First-principles data

| formula | symmetry | case | method | remark | defect formation energy [eV] |
|---|---|---|---|---|---|
| YPtAs | P63/mmc, no. 194 | As_{i}^{0} center, 36-atom cell, from the pure elements | rev-vdW-DF2 | doubtful: it includes the strain energy of another functional's geometry | 1.12 |